Within PBEsol+DMFT, TiMoPt4Ag2 (P-4m2) (lattice fixed to that of TiMoCo4Ag2) is found to have a largest lasting moment of a d shell in the paramagnet of 0.861 μB, a largest instantaneous moment of a d shell of 1.961 μB and a mass enhancement of the quasiparticles of 1.359.
ordered InTe0.5Se0.5 (Fmmm) ((010) plane strained biaxially by -0.75%) was studied in optB88-vdW, where its computed band gap equals 0.00 eV.
Within r²SCAN, Ag5Cd2 (P-1) (lattice fixed to that of Ag5Zn2) is found to have a computed band gap of 0.00 eV.
Within DSH, Na2TlPO4 (I-42m) is found to have a computed band gap of 6.17 eV.
Ta2NbS6 (P-31m) was studied in r2SCAN+D3(BJ), where its density of states within about 0.2 eV of the Fermi level equals 0.534 states/eV per atom.
Within MACE-MPA-0 (machine-learned potential), MnCo5Tl6 (Cmmm) ((001) plane strained biaxially by -1%) is found to have an energy relative to the unstrained cell of 0.689 meV/atom and a mean in-plane stress, positive in tension of -0.628 GPa.
Al4B3N3As4 (R3m) was studied in r²SCAN, where its volume equals 13.5 Å³ per atom.
Within r2SCAN+D3(BJ), C20H18 (C2) is found to have a hole mass (harmonic mean over directions) of 3.130 m_e.